Simulation summary

Task: estimate the r²SCAN+rVV10 result for tetragonal Ti2Ni2GeSi [P4mm].
Answer: volume per atom 13.5 Å3/atom

Q: What does optB88-vdW give for rhombohedral ordered Sn0.5Ge1.5O3 [R3] (remark: without LO-TO splitting)?
A: The highest phonon wavenumber at q = 0 (without LO–TO splitting) is 610 cm⁻¹.

Q: What does GFN1-xTB (tight binding) give for monoclinic Al4InNPAs3 [Cm]?
A: The compression modulus is 68 GPa.

Task: estimate the DFT-HSE06 result for cubic ScNi5 [F-43m] (biaxial ε∥ = +1.6%, (111) plane).
Answer: softest optical mode frequency at q = 0 (negative if unstable) 105.3 cm⁻¹